Relaxed structures from a DFT study of the reaction Si-O + H2S → Si-SH + H-O of one molecule with one Si-O bond in amorphous silicon oxycarbide with 9% C and no H (modelled as Si42C10O64)

They can include metastable forms, forms that only their symmetry keeps from distorting, and reference structures, such as a clean host or a free molecule. Many lattices were held, and may come from another functional. Learned potentials proposed many of the starting structures, and made any amorphous part.

A cell of the film with the gas or its products, at a minimum along the reaction's path (10 C, 2 H, 64 O, 1 S and 42 Si atoms), relaxed in r2SCAN+rVV10:
119
Lattice="11.5211 0.0333 0.2848 0.0338 11.5168 0.5109 0.2905 0.5199 11.7174" pbc="T T T"
O 0.204 8.861 0.495
Si 11.022 0.75 0.622
Si 7.877 7.441 0.67
O 4.838 2.683 0.858
C 4.252 5.547 0.883
O 9.682 1.36 1.337
O 1.576 4.483 1.424
Si 0.371 3.353 1.517
O 6.925 4.536 1.531
O 11.318 6.458 1.455
O 2.68 1.274 1.611
Si 9.936 5.622 1.639
O 6.57 7.125 1.585
O 8.75 8.445 1.616
Si 5.838 5.735 1.887
O 10.426 4.119 1.972
Si 0.483 9.316 2.019
Si 3.952 2.17 2.111
Si 2.902 5.145 2.152
C 0.221 11.146 2.199
O 7.371 1.443 2.372
Si 1.451 0.68 2.542
O 1.939 8.866 2.545
Si 8.881 1.064 2.69
O 9.23 6.275 2.939
O 4.845 1.161 3.015
C 0.717 2.34 3.097
O 2.542 6.46 3.078
Si 9.165 7.907 3.119
C 3.534 3.687 3.165
Si 6.289 1.641 3.543
O 5.495 5.638 3.465
C 10.715 8.711 3.643
O 9.025 11.002 3.605
Si 2.422 7.938 3.788
O 6.265 3.197 3.892
Si 10.537 10.516 3.866
O 9.518 1.762 4.009
Si 2.055 3.217 4.113
Si 5.053 4.214 4.126
O 2.14 11.225 4.203
O 8.052 8.08 4.269
O 3.854 8.563 4.277
Si 10.859 2.388 4.644
O 1.365 4.575 4.707
O 6.769 0.847 4.828
O 10.398 3.88 5.11
O 2.524 2.213 5.314
Si 1.312 10.366 5.335
O 11.259 10.853 5.295
O 10.974 6.409 5.426
Si 11.15 8.025 5.366
C 1.379 8.451 5.356
O 4.991 4.338 5.729
Si 11.462 4.914 5.731
O 3.55 6.492 5.712
O 5.85 7.734 5.662
Si 4.283 7.968 5.724
Si 7.331 8.312 5.676
O 7.297 9.896 5.93
O 11.529 1.737 6.013
Si 1.518 1.381 6.279
O 4.926 10.925 6.437
Si 6.524 11.218 6.4
Si 4.12 5.291 6.659
O 10.295 8.604 6.657
O 8.019 7.585 6.945
C 1.888 11.086 6.903
O 0.218 4.583 7.02
O 2.908 4.429 7.238
Si 1.824 8.078 7.217
C 3.634 8.644 7.388
Si 3.668 10.578 7.405
O 1.8 1.791 7.831
O 4.962 6.077 7.797
O 1.596 6.588 7.836
Si 9.183 8.293 7.821
O 7.18 11.709 7.783
S 7.07 3.249 7.863
Si 1.526 4.956 7.899
O 0.831 8.977 8.205
H 6.928 4.501 8.329
Si 0.873 10.581 8.409
Si 4.594 7.481 8.545
O 8.661 9.652 8.55
O 3.929 11.586 8.707
Si 2.615 0.821 8.893
O 11.006 11.443 8.901
O 9.634 7.25 8.97
O 5.958 8.201 9.047
H 7.46 2.788 9.061
Si 7.798 10.942 9.058
O 1.517 4.219 9.324
O 10.403 2.436 9.545
Si 10.25 0.807 9.574
O 1.719 11.029 9.742
O 3.822 6.97 9.878
O 8.725 11.931 9.933
O 10.668 5.067 10.05
O 6.484 10.573 9.962
O 2.797 1.81 10.136
Si 10.219 6.606 10.332
Si 6.186 9.059 10.415
Si 2.154 3.288 10.494
Si 10.481 3.589 10.714
O 11.561 7.488 10.674
O 3.532 4.134 10.836
O 6.428 4.774 10.898
O 7.605 8.648 11.058
O 8.933 3.719 11.365
Si 3.934 7.413 11.442
O 4.912 8.752 11.392
O 10.888 11.925 11.542
C 0.539 2.972 11.559
Si 4.923 4.506 11.61
Si 7.889 4.919 11.749
C 9.089 6.437 11.834
O 2.388 7.704 11.811
Si 0.789 7.853 11.755

A cell of the film with the gas or its products, at a minimum along the reaction's path (10 C, 2 H, 64 O, 1 S and 42 Si atoms), relaxed in r2SCAN+rVV10:
119
Lattice="11.5211 0.0333 0.2848 0.0338 11.5168 0.5109 0.2905 0.5199 11.7174" pbc="T T T"
O 0.199 8.865 0.5
Si 11.013 0.754 0.629
Si 7.868 7.444 0.669
O 4.827 2.68 0.87
C 4.247 5.546 0.886
O 9.679 1.367 1.353
O 1.569 4.484 1.428
Si 0.362 3.358 1.52
O 6.922 4.538 1.52
O 11.308 6.463 1.46
O 2.667 1.277 1.618
Si 9.925 5.625 1.639
O 6.563 7.126 1.585
O 8.74 8.448 1.618
Si 5.835 5.733 1.887
O 10.419 4.124 1.98
Si 0.475 9.319 2.025
Si 3.939 2.17 2.121
Si 2.896 5.147 2.155
C 0.212 11.148 2.205
O 7.36 1.436 2.375
Si 1.439 0.681 2.549
O 1.932 8.87 2.552
Si 8.872 1.069 2.7
O 9.218 6.278 2.941
O 4.83 1.159 3.023
C 0.705 2.344 3.104
O 2.535 6.462 3.081
Si 9.154 7.911 3.121
C 3.524 3.689 3.172
Si 6.277 1.64 3.543
O 5.493 5.635 3.466
C 10.707 8.713 3.647
O 9.018 11.008 3.619
Si 2.415 7.94 3.793
O 6.258 3.197 3.885
Si 10.529 10.517 3.871
O 9.501 1.775 4.021
Si 2.045 3.22 4.119
Si 5.046 4.214 4.131
O 2.131 11.229 4.21
O 8.045 8.091 4.275
O 3.845 8.566 4.282
Si 10.85 2.39 4.651
O 1.351 4.58 4.706
O 6.757 0.853 4.833
O 10.383 3.879 5.141
O 2.508 2.217 5.324
Si 1.304 10.366 5.34
O 11.251 10.856 5.299
O 10.958 6.412 5.44
Si 11.139 8.03 5.371
C 1.37 8.45 5.36
O 4.984 4.324 5.734
Si 11.458 4.92 5.741
O 3.552 6.489 5.708
O 5.845 7.744 5.666
Si 4.277 7.969 5.728
Si 7.326 8.322 5.683
O 7.291 9.905 5.946
O 11.514 1.737 6.022
Si 1.505 1.381 6.287
O 4.913 10.931 6.441
Si 6.511 11.227 6.408
Si 4.122 5.292 6.661
O 10.284 8.619 6.657
O 8.016 7.59 6.949
C 1.876 11.086 6.909
O 0.217 4.582 7.028
H 8.596 3.918 7.075
O 2.906 4.43 7.237
Si 1.818 8.078 7.221
C 3.625 8.646 7.39
Si 3.656 10.577 7.409
O 1.786 1.788 7.839
O 4.947 6.083 7.802
O 1.593 6.587 7.839
Si 9.176 8.308 7.825
O 7.156 11.737 7.792
Si 1.528 4.956 7.905
S 7.72 4.254 8.039
O 0.821 8.975 8.208
Si 0.861 10.578 8.415
Si 4.586 7.483 8.55
O 8.642 9.669 8.545
H 7.807 3.038 8.605
O 3.916 11.585 8.712
Si 2.601 0.817 8.9
O 10.995 11.441 8.91
O 9.645 7.277 8.975
O 5.946 8.213 9.049
Si 7.782 10.959 9.06
O 1.519 4.214 9.326
O 8.679 0.437 9.415
O 10.407 2.439 9.544
Si 10.242 0.811 9.581
O 1.706 11.025 9.75
O 3.811 6.977 9.884
O 6.473 10.584 9.968
O 2.792 1.806 10.142
O 10.685 5.077 10.066
Si 10.216 6.613 10.332
Si 6.177 9.067 10.418
Si 2.148 3.284 10.502
Si 10.477 3.597 10.714
O 11.559 7.495 10.679
O 3.527 4.128 10.844
O 6.415 4.749 10.897
O 7.597 8.657 11.06
O 8.94 3.72 11.378
Si 3.929 7.416 11.448
O 4.906 8.755 11.398
C 0.533 2.972 11.564
Si 4.916 4.502 11.619
O 10.869 11.929 11.553
Si 7.882 4.917 11.734
C 9.081 6.441 11.831
O 2.383 7.705 11.823
Si 0.783 7.856 11.762

A cell of the film after the reaction (10 C, 2 H, 64 O, 1 S and 42 Si atoms), relaxed in r2SCAN+rVV10:
119
Lattice="11.5211 0.0333 0.2848 0.0338 11.5168 0.5109 0.2905 0.5199 11.7174" pbc="T T T"
O 0.239 8.885 0.465
Si 10.933 0.727 0.609
Si 7.984 7.462 0.632
C 4.252 5.423 0.73
O 4.751 2.584 0.812
O 6.892 4.44 1.048
O 9.588 1.297 1.325
O 6.643 6.997 1.424
Si 0.359 3.34 1.508
O 1.53 4.493 1.513
O 2.631 1.228 1.59
Si 5.88 5.602 1.627
O 11.507 6.538 1.556
Si 10.112 5.718 1.688
O 8.696 8.5 1.672
O 10.461 4.17 1.981
Si 0.467 9.315 2.009
Si 3.902 2.107 2.104
Si 2.924 5.116 2.108
C 0.171 11.139 2.185
O 7.304 1.299 2.345
Si 1.407 0.651 2.526
O 1.928 8.864 2.531
Si 8.826 1.007 2.695
O 4.783 1.099 3.018
O 9.308 6.313 2.956
O 2.661 6.468 3.011
C 0.693 2.31 3.077
C 3.534 3.654 3.13
Si 9.159 7.934 3.144
O 5.599 5.507 3.225
Si 6.243 1.558 3.514
C 10.723 8.715 3.637
Si 2.461 7.93 3.747
O 9.005 10.965 3.665
O 6.277 3.125 3.802
Si 10.531 10.505 3.878
O 9.478 1.762 3.98
Si 5.093 4.18 4.017
Si 2.04 3.206 4.074
O 3.879 8.587 4.248
O 2.125 11.197 4.17
O 8.072 8.061 4.318
Si 10.832 2.367 4.617
O 1.358 4.585 4.631
O 6.741 0.816 4.822
O 10.387 3.865 5.081
O 2.494 2.21 5.29
Si 11.164 8.012 5.34
C 1.4 8.416 5.323
Si 1.32 10.333 5.311
O 11.268 10.842 5.296
O 10.964 6.399 5.413
O 5.056 4.382 5.62
O 3.569 6.501 5.645
Si 11.462 4.902 5.677
O 5.871 7.72 5.666
Si 4.304 7.979 5.691
Si 7.357 8.291 5.727
O 11.506 1.716 5.989
O 7.302 9.876 5.978
Si 1.499 1.355 6.247
O 4.916 10.905 6.426
Si 6.513 11.2 6.409
Si 4.157 5.296 6.57
O 10.309 8.618 6.616
C 1.888 11.06 6.874
O 0.247 4.538 6.951
O 8.06 7.574 6.996
O 2.958 4.414 7.159
Si 1.839 8.033 7.184
C 3.641 8.626 7.357
Si 3.659 10.553 7.391
O 4.986 6.073 7.726
O 1.797 1.744 7.801
Si 1.557 4.896 7.829
O 1.621 6.534 7.796
Si 9.243 8.319 7.827
O 7.148 11.738 7.783
O 0.834 8.934 8.157
Si 0.864 10.538 8.368
Si 4.629 7.474 8.49
O 8.686 9.688 8.512
O 3.922 11.555 8.7
Si 2.591 0.77 8.872
O 11.004 11.412 8.866
O 9.826 7.366 8.991
O 5.992 8.198 8.987
Si 7.806 10.96 9.034
O 1.511 4.073 9.204
O 8.691 0.462 9.373
Si 10.259 0.809 9.523
O 10.464 2.434 9.46
S 5.516 3.668 9.668
H 6.941 5.165 9.675
O 1.705 10.97 9.708
O 3.843 6.945 9.812
O 10.761 5.095 9.994
O 6.516 10.548 9.95
O 2.717 1.744 10.138
O 7.533 5.743 10.198
H 6.312 2.797 10.319
Si 10.414 6.659 10.322
O 0.292 7.396 10.395
Si 6.286 9.009 10.372
Si 1.937 3.155 10.475
Si 10.539 3.596 10.629
O 7.732 8.665 11.005
O 3.016 4.1 11.185
O 9.05 3.757 11.304
Si 4.009 7.37 11.375
O 5.036 8.66 11.362
C 0.427 2.932 11.542
Si 4.575 4.288 11.507
Si 8.248 5.156 11.536
O 10.855 11.917 11.504
O 2.527 7.796 11.832
Si 0.931 7.883 11.783
C 9.389 6.57 11.891

A cell of the film with the gas or its products, at a minimum along the reaction's path (10 C, 2 H, 64 O, 1 S and 42 Si atoms), relaxed in r2SCAN+rVV10:
119
Lattice="11.4653 -0.0098 0.0348 -0.0104 11.7536 -0.1837 0.0364 -0.1831 11.8966" pbc="T T T"
Si 11.232 8.856 -0.084
Si 0.833 6.25 -0.045
O 1.041 7.859 -0.009
Si 8.091 8.581 0.131
O 3.315 0.595 0.302
Si 5.271 9.451 0.27
Si 2.512 3.938 0.35
O 0.152 10.314 0.43
O 9.219 5.404 0.545
Si 5.537 3.925 0.614
O 1.085 3.32 0.84
Si 8.677 3.937 0.972
C 9.756 8.239 0.968
O 3.878 9.215 1.117
C 6.876 9.482 1.23
C 3.859 3.911 1.611
Si 9.948 6.451 1.554
C 7.839 1.133 1.69
C 0.234 5.866 1.688
C 6.991 4.057 1.8
Si 3.099 0.19 1.869
Si 0.326 10.869 1.924
O 11.128 0.574 2.032
Si 0.127 3.944 2.018
O 4.084 6.764 1.952
Si 7.451 11.15 2.024
C 9.901 3.221 2.143
O 9.038 10.789 2.22
O 1.909 10.959 2.157
O 4.511 11.396 2.221
Si 9.752 1.353 2.384
Si 3.714 8.273 2.431
O 6.758 6.84 2.501
Si 9.595 9.29 2.533
O 2.805 1.536 2.665
Si 6.828 8.435 2.748
Si 6.929 2.451 2.757
Si 3.856 5.382 2.768
O 2.116 8.098 2.878
Si 3.873 2.67 3.05
O 9.314 6.193 3.044
O 11.103 9.765 3.005
Si 6.698 5.35 3.147
Si 1.194 6.707 3.139
O 5.395 2.101 3.204
O 8.349 8.702 3.438
O 0.8 3.535 3.459
O 6.687 11.267 3.5
O 5.182 4.999 3.608
C 5.201 8.937 3.557
Si 5.127 10.769 3.576
Si 9.403 3.12 3.968
C 2.449 5.661 3.988
O 9.861 1.534 4.062
O 7.778 2.878 4.096
O 11.468 6.764 4.321
O 3.225 3.146 4.489
Si 10.044 5.999 4.495
Si 1.85 4.034 4.588
O 7.386 5.412 4.621
O 9.994 4.377 4.816
O 4.135 11.206 4.788
O 4.552 6.959 5.133
Si 5.448 8.26 5.255
Si 3.042 6.582 5.474
O 9.296 6.727 5.716
O 6.912 7.768 5.728
Si 7.716 6.37 5.878
O 2.114 7.887 5.887
O 1.109 4.087 6.042
Si 4.1 10.632 6.309
O 4.929 9.247 6.406
O 3.349 5.754 6.846
O 2.633 10.279 6.904
H 10.94 0.344 7.167
Si 1.94 8.833 7.226
O 4.981 -0.058 7.289
O 7.476 5.585 7.255
S 10.371 1.545 7.36
Si 0.842 4.398 7.618
O 0.418 9.17 7.685
O 1.205 5.953 8.04
O 10.786 4.515 8.229
Si 2.768 6.337 8.25
O 2.766 7.962 8.378
O 1.871 3.455 8.469
O 10.27 7.281 8.521
O 9.452 10.03 8.618
Si 5.763 0.036 8.673
O 6.588 1.419 8.697
H 10.635 1.532 8.677
Si 10.627 8.855 8.727
Si 7.435 5.331 8.847
O 6.838 10.612 8.789
O 4.546 3.063 8.863
Si 10.4 5.798 9.224
O 6.99 3.852 9.271
Si 3.19 3.753 9.375
O 3.408 5.394 9.392
O 6.335 6.374 9.427
Si 5.972 2.655 9.547
O 8.857 5.506 9.581
Si 8.229 10.514 9.641
O 4.526 0.19 9.736
O 11.065 8.947 10.26
O 11.332 5.774 10.595
O 8.225 9.264 10.667
O 8.278 0.152 10.754
O 2.99 3.08 10.842
Si 6.054 6.576 11.007
O 5.209 7.966 11.162
Si 4.733 0.452 11.323
C 5.881 2.043 11.388
O 5.411 10.754 11.515
O 8.605 2.742 11.569
O 5.519 5.13 11.587
Si 7.696 1.377 11.739
O 7.467 6.955 11.707
O 2.278 5.303 11.771

A cell of the film with the gas or its products, at a minimum along the reaction's path (10 C, 2 H, 64 O, 1 S and 42 Si atoms), relaxed in r2SCAN+rVV10:
119
Lattice="11.4653 -0.0098 0.0348 -0.0104 11.7536 -0.1837 0.0364 -0.1831 11.8966" pbc="T T T"
Si 0.858 6.247 -0.071
Si 7.511 1.779 0.038
Si 8.1 8.758 0.019
Si 5.235 9.554 0.22
O 0.153 10.361 0.204
O 3.268 0.797 0.339
Si 2.546 4.004 0.355
Si 5.539 4.054 0.647
O 9.189 5.543 0.556
O 1.103 3.419 0.834
C 9.746 8.356 0.86
Si 8.67 4.08 1.009
O 3.871 9.274 1.093
C 6.861 9.623 1.149
Si 9.966 6.592 1.524
C 3.879 3.975 1.631
C 0.262 5.986 1.674
Si 0.286 10.957 1.703
O 11.054 0.654 1.843
C 7.811 1.307 1.819
Si 3.072 0.308 1.876
C 6.995 4.173 1.854
O 4.092 6.829 1.935
Si 0.148 4.06 2.004
O 1.851 11.073 2.01
Si 7.426 11.286 2.011
C 9.919 3.35 2.135
O 9.014 10.91 2.137
O 4.472 11.47 2.214
Si 9.75 1.48 2.352
O 6.778 6.952 2.433
Si 3.737 8.341 2.41
Si 9.587 9.409 2.411
Si 6.837 8.551 2.666
O 2.816 1.61 2.752
Si 3.875 5.451 2.756
O 11.105 9.873 2.827
Si 6.95 2.6 2.872
O 2.142 8.192 2.858
O 9.37 6.356 3.033
Si 3.901 2.746 3.088
Si 1.239 6.804 3.135
Si 6.713 5.494 3.151
O 5.422 2.203 3.293
O 8.36 8.821 3.34
O 0.84 3.63 3.429
C 5.214 9.007 3.524
O 6.667 11.329 3.493
O 5.203 5.118 3.613
Si 5.107 10.837 3.559
O 9.933 1.647 4.023
Si 9.463 3.237 3.966
C 2.491 5.731 3.976
O 7.843 3.023 4.181
O 0.069 6.887 4.288
O 3.269 3.242 4.519
Si 10.106 6.124 4.476
Si 1.879 4.098 4.578
O 7.425 5.579 4.606
O 10.067 4.5 4.79
O 4.127 11.274 4.783
O 4.702 7.017 5.193
Si 5.538 8.361 5.232
Si 3.192 6.575 5.446
O 9.376 6.832 5.708
O 7.022 7.928 5.694
O 2.282 7.879 5.848
Si 7.795 6.518 5.875
O 1.126 4.014 6.021
Si 4.139 10.705 6.305
O 5.058 9.383 6.371
O 3.469 5.664 6.77
O 2.724 10.248 6.947
O 7.556 5.706 7.241
Si 2.126 8.755 7.219
O 4.927 0.074 7.306
H 9.358 9.83 7.454
Si 0.956 4.28 7.613
O 0.609 8.947 7.683
O 9.404 8.898 7.721
O 1.356 5.808 8.012
Si 2.907 6.228 8.191
O 10.932 4.216 8.299
O 2.967 7.848 8.327
O 1.993 3.312 8.411
O 10.631 6.843 8.524
Si 10.739 8.425 8.489
S 9.541 0.02 8.743
Si 5.653 0.147 8.718
O 6.622 1.437 8.793
Si 7.481 5.38 8.818
O 4.591 3.001 8.86
O 6.658 10.685 8.912
O 6.973 3.912 9.193
Si 10.49 5.453 9.303
H 10.544 11.348 9.338
Si 3.245 3.684 9.367
O 3.512 5.312 9.365
O 6.386 6.428 9.4
Si 6.013 2.715 9.588
O 8.908 5.387 9.577
O 4.418 0.383 9.759
Si 8.028 10.877 9.792
O 10.845 8.945 10.031
O 8.308 9.48 10.565
O 11.384 5.441 10.68
O 3.002 3.107 10.861
Si 6.076 6.686 10.966
O 7.878 0.231 11.145
O 5.206 8.063 11.109
Si 4.666 0.606 11.346
C 5.822 2.21 11.454
O 5.269 10.864 11.491
O 8.533 2.878 11.619
O 5.568 5.26 11.617
O 7.502 7.126 11.595
O 0.967 7.671 11.605
Si 11.194 8.723 11.59
O 2.354 5.383 11.793

A cell of the film after the reaction (10 C, 2 H, 64 O, 1 S and 42 Si atoms), relaxed in r2SCAN+rVV10:
119
Lattice="11.4653 -0.0098 0.0348 -0.0104 11.7536 -0.1837 0.0364 -0.1831 11.8966" pbc="T T T"
Si 0.866 6.277 -0.056
Si 7.526 1.779 0.026
Si 8.108 8.766 0.028
Si 5.249 9.558 0.231
O 0.123 10.38 0.201
O 3.288 0.799 0.335
Si 2.542 4.012 0.357
Si 5.539 4.057 0.642
O 9.196 5.548 0.561
O 1.098 3.429 0.837
C 9.747 8.359 0.881
Si 8.673 4.085 1.012
O 3.884 9.277 1.103
C 6.87 9.624 1.165
Si 9.966 6.597 1.534
C 3.877 3.98 1.631
C 0.261 5.992 1.687
Si 0.282 10.969 1.698
C 7.815 1.308 1.812
C 6.995 4.176 1.849
Si 3.075 0.309 1.869
O 11.056 0.668 1.857
O 4.094 6.833 1.945
Si 0.146 4.068 2.011
O 1.851 11.074 1.989
Si 7.429 11.289 2.021
C 9.917 3.36 2.146
O 9.015 10.917 2.166
O 4.466 11.469 2.23
Si 9.749 1.488 2.362
O 6.781 6.957 2.445
Si 3.741 8.346 2.42
Si 9.591 9.416 2.425
O 2.81 1.613 2.742
Si 6.844 8.556 2.68
Si 3.871 5.453 2.76
O 11.113 9.883 2.83
Si 6.948 2.601 2.864
O 2.147 8.196 2.873
O 9.366 6.358 3.044
Si 3.897 2.747 3.083
Si 6.708 5.492 3.145
Si 1.238 6.812 3.148
O 5.419 2.204 3.284
O 0.832 3.637 3.438
O 8.366 8.824 3.363
C 5.221 9.01 3.54
O 6.664 11.341 3.5
O 5.202 5.112 3.612
Si 5.107 10.842 3.575
O 9.927 1.66 4.034
Si 9.456 3.248 3.975
C 2.489 5.734 3.986
O 7.835 3.029 4.176
O 0.063 6.898 4.303
O 3.265 3.241 4.515
Si 10.099 6.138 4.487
Si 1.878 4.1 4.584
O 7.417 5.576 4.607
O 10.047 4.517 4.811
O 4.129 11.269 4.803
O 4.711 7.003 5.189
Si 5.53 8.358 5.246
Si 3.194 6.583 5.453
O 9.351 6.868 5.711
O 7.016 7.925 5.734
O 2.293 7.894 5.848
Si 7.772 6.498 5.879
O 1.125 4.015 6.027
Si 4.137 10.702 6.327
O 5.03 9.358 6.391
O 3.465 5.686 6.787
H 9.164 8.968 6.963
O 2.712 10.261 6.962
O 7.562 5.69 7.248
Si 2.104 8.769 7.218
O 4.96 0.051 7.317
Si 0.957 4.279 7.62
O 0.567 8.941 7.636
O 9.36 9.068 7.903
O 1.345 5.811 8.018
Si 2.891 6.245 8.204
O 10.936 4.216 8.318
O 2.924 7.865 8.343
O 2.002 3.32 8.414
O 10.603 6.846 8.431
Si 10.73 8.433 8.502
Si 5.707 0.133 8.722
S 9.729 -0.092 8.81
O 6.636 1.452 8.784
Si 7.488 5.382 8.833
O 4.6 3.023 8.865
O 6.711 10.678 8.917
O 6.99 3.915 9.217
Si 10.498 5.489 9.284
H 9.655 1.094 9.443
Si 3.251 3.698 9.373
O 3.503 5.329 9.375
O 6.394 6.434 9.405
Si 6.019 2.715 9.588
O 8.919 5.41 9.583
O 4.462 0.373 9.759
Si 8.113 10.879 9.762
O 10.849 8.85 10.054
O 8.325 9.491 10.588
O 11.391 5.529 10.663
O 3.002 3.118 10.864
Si 6.084 6.694 10.972
O 7.921 0.27 11.089
O 5.215 8.072 11.115
Si 4.689 0.606 11.345
C 5.832 2.214 11.453
O 5.294 10.872 11.514
O 8.548 2.884 11.621
O 5.57 5.267 11.618
O 7.508 7.132 11.604
Si 11.197 8.724 11.617
O 0.998 7.706 11.675
O 2.349 5.391 11.798

A cell of the film with the gas or its products, at a minimum along the reaction's path (10 C, 2 H, 64 O, 1 S and 42 Si atoms), relaxed in r2SCAN+rVV10:
119
Lattice="11.5211 0.0333 0.2848 0.0338 11.5168 0.5109 0.2905 0.5199 11.7174" pbc="T T T"
O 0.263 8.768 0.561
Si 11.077 0.658 0.688
Si 7.932 7.349 0.731
O 4.889 2.586 0.925
C 4.311 5.453 0.947
O 9.746 1.273 1.413
O 1.634 4.388 1.487
O 11.372 6.366 1.522
Si 0.427 3.261 1.579
O 6.982 4.441 1.58
O 6.628 7.029 1.649
O 2.731 1.182 1.676
Si 9.989 5.529 1.699
O 8.805 8.351 1.681
Si 5.898 5.637 1.95
O 10.483 4.028 2.039
Si 0.54 9.222 2.086
Si 4.004 2.075 2.177
Si 2.96 5.051 2.216
C 0.276 11.051 2.264
O 7.427 1.346 2.43
Si 1.504 0.585 2.608
O 1.996 8.774 2.613
Si 8.937 0.974 2.76
O 9.283 6.181 3.002
O 4.897 1.062 3.075
O 2.599 6.365 3.142
C 0.77 2.248 3.163
C 3.589 3.591 3.231
Si 9.219 7.813 3.183
O 5.557 5.536 3.529
Si 6.343 1.541 3.598
C 10.771 8.617 3.707
O 9.083 10.914 3.678
Si 2.48 7.843 3.854
Si 10.593 10.421 3.931
O 6.321 3.095 3.954
O 9.565 1.679 4.081
Si 2.111 3.123 4.178
Si 5.111 4.115 4.193
O 8.11 7.992 4.336
O 3.911 8.468 4.342
O 2.195 11.134 4.27
Si 10.915 2.295 4.71
O 1.418 4.482 4.767
O 6.825 0.742 4.879
O 10.449 3.783 5.2
O 2.574 2.12 5.383
Si 11.204 7.934 5.431
C 1.435 8.355 5.421
Si 1.368 10.271 5.4
O 11.315 10.761 5.359
O 11.025 6.317 5.497
O 5.909 7.638 5.727
Si 7.39 8.216 5.745
O 5.04 4.225 5.796
Si 11.523 4.825 5.8
O 3.612 6.394 5.772
Si 4.343 7.871 5.789
O 7.351 9.799 6.011
O 11.579 1.641 6.081
Si 1.57 1.286 6.347
O 4.978 10.838 6.501
Si 6.577 11.127 6.464
Si 4.184 5.195 6.723
O 10.35 8.521 6.719
O 8.082 7.488 7.01
C 1.941 10.992 6.969
O 0.282 4.488 7.087
H 8.744 3.534 7.213
O 2.97 4.334 7.303
Si 1.883 7.984 7.282
C 3.692 8.551 7.45
Si 3.721 10.482 7.469
O 7.225 11.642 7.845
O 1.852 1.695 7.898
O 5.012 5.983 7.866
O 1.658 6.493 7.901
Si 9.239 8.209 7.886
S 7.824 4.079 8.029
Si 1.59 4.862 7.967
O 0.889 8.881 8.271
Si 0.926 10.484 8.476
Si 4.651 7.387 8.611
O 8.704 9.571 8.602
H 7.712 2.942 8.734
O 3.981 11.492 8.772
Si 2.666 0.724 8.96
O 9.707 7.181 9.037
O 11.059 11.345 8.97
O 6.01 8.118 9.111
Si 7.846 10.863 9.115
O 1.578 4.121 9.389
Si 10.304 0.715 9.641
O 10.469 2.342 9.604
O 1.771 10.934 9.81
O 3.876 6.883 9.945
O 6.535 10.49 10.023
O 8.776 11.855 9.986
O 10.743 4.98 10.124
O 2.86 1.715 10.199
Si 10.279 6.516 10.393
Si 6.241 8.974 10.478
Si 2.212 3.191 10.562
O 11.623 7.395 10.741
Si 10.538 3.5 10.774
O 3.59 4.038 10.9
O 6.479 4.657 10.953
O 7.659 8.568 11.126
O 9.002 3.623 11.439
Si 3.993 7.323 11.509
O 4.969 8.663 11.459
C 0.597 2.876 11.623
O 10.931 11.832 11.613
Si 4.98 4.411 11.677
Si 7.945 4.821 11.796
Si 0.847 7.759 11.823
C 9.144 6.345 11.892
O 2.447 7.61 11.884

A cell of the film after the reaction (10 C, 2 H, 64 O, 1 S and 42 Si atoms), relaxed in r2SCAN+rVV10:
119
Lattice="11.5211 0.0333 0.2848 0.0338 11.5168 0.5109 0.2905 0.5199 11.7174" pbc="T T T"
O 0.237 8.91 0.486
Si 11.25 0.852 0.689
Si 7.886 7.423 0.667
O 4.827 2.722 0.831
C 4.279 5.579 0.89
O 9.85 1.425 1.319
Si 0.439 3.4 1.538
O 1.628 4.532 1.457
O 6.939 4.534 1.543
O 11.342 6.514 1.473
O 2.704 1.272 1.633
Si 9.976 5.635 1.643
O 6.588 7.125 1.602
O 8.759 8.392 1.642
Si 5.86 5.734 1.902
O 10.488 4.146 1.985
Si 3.976 2.188 2.094
Si 0.506 9.323 2.051
Si 2.959 5.162 2.182
O 7.462 1.533 2.273
C 0.279 11.154 2.257
O 1.964 8.852 2.545
Si 1.498 0.687 2.599
Si 8.957 1.107 2.615
O 4.919 1.16 2.908
O 9.28 6.245 2.964
C 0.756 2.357 3.113
O 2.581 6.465 3.103
Si 9.188 7.873 3.134
C 3.574 3.679 3.191
Si 6.358 1.638 3.442
O 5.529 5.612 3.48
O 9.051 11.043 3.537
C 10.723 8.724 3.642
Si 2.445 7.942 3.802
O 6.304 3.158 3.927
Si 10.543 10.535 3.861
O 9.546 1.787 3.967
Si 2.085 3.22 4.139
Si 5.1 4.19 4.155
O 8.079 8.016 4.283
O 3.884 8.545 4.282
O 2.167 11.228 4.257
Si 10.873 2.407 4.634
O 6.797 0.716 4.653
O 1.392 4.586 4.711
O 10.414 3.897 5.103
O 11.241 10.854 5.303
O 2.505 2.207 5.352
O 10.991 6.417 5.42
Si 11.159 8.032 5.367
C 1.389 8.453 5.355
Si 1.289 10.363 5.351
O 5.847 7.546 5.634
Si 11.484 4.924 5.723
O 3.527 6.464 5.724
Si 4.302 7.921 5.72
Si 7.295 8.208 5.657
O 5.038 4.333 5.76
O 7.098 9.785 5.821
O 11.495 1.74 6.015
O 4.703 10.945 6.151
Si 6.318 11.128 6.183
Si 1.473 1.373 6.295
O 10.294 8.604 6.65
Si 4.14 5.285 6.674
O 8.021 7.558 6.942
C 1.816 11.078 6.919
O 0.236 4.583 7.011
O 2.936 4.399 7.242
Si 1.849 8.067 7.21
Si 3.616 10.6 7.32
C 3.656 8.653 7.361
O 6.755 11.568 7.642
O 4.952 6.088 7.822
O 1.635 6.573 7.825
Si 9.167 8.312 7.805
O 1.735 1.766 7.851
Si 1.551 4.944 7.885
O 0.854 8.937 8.213
O 8.579 9.699 8.416
Si 0.866 10.541 8.444
Si 4.605 7.512 8.545
O 8.609 0.75 8.641
O 3.951 11.654 8.573
Si 7.691 11.017 8.814
Si 2.641 0.817 8.856
O 9.64 7.312 8.994
O 5.956 8.281 9.013
O 10.992 11.313 9.076
O 1.522 4.217 9.311
Si 9.984 0.735 9.541
O 10.378 2.329 9.718
O 1.86 10.937 9.697
O 3.854 7.016 9.895
O 10.645 5.043 10.046
O 6.584 10.629 9.981
O 2.852 1.825 10.089
Si 10.229 6.601 10.329
Si 6.225 9.107 10.392
Si 2.209 3.307 10.47
O 11.587 7.469 10.683
Si 10.492 3.571 10.769
O 3.581 4.177 10.777
O 6.461 4.797 10.896
O 11.65 0.515 11.002
O 7.599 8.586 11.042
H 0.409 11.055 11.334
O 8.958 3.72 11.437
O 4.946 8.811 11.382
Si 3.971 7.469 11.455
H 7.895 11.502 11.492
C 0.645 3.055 11.589
Si 4.948 4.552 11.588
Si 7.911 4.923 11.766
C 9.118 6.434 11.847
O 2.417 7.759 11.815
Si 0.817 7.873 11.751
S 9.189 11.263 11.752
